First-principles data

Q: What does HISS give for interstitial O near the Si4O5N2/Si(001) interface (1.4 Å into the Si from interface 1, bonded to 2 Si at charge 0) (remark: one site in one model; shallow levels aren't counted; the defect moves or rebonds away from this site)?
A: The equilibrium charge state for any Fermi level position in the Si gap is 0.00 e.

Task: estimate the TASK result for Se occupying a lattice site of Si with additional H near the interface between a film of SiO2 and its Si(001) substrate (3.7 Å from interface 1 on the Si side) (remark: one site in one model; shallow levels aren't counted).
Answer: equilibrium charge state for any Fermi level position in the Si gap 1 e